DFT results

Q: What does PBEsol give for a neutral vacancy on the Cd sublattice in CdCu2Ca5 [I4/mcm] (supercell of 32 atoms)?
A: The DOS within ~0.4 eV of EF is 0.742 states/eV per atom.